DFT results

1. monoclinic Mg2Zn2S2TeSe in Pm, #6: SOGGA11-X theoretical smallest direct gap 3.880 eV, median energy of the optical transitions 8.720 eV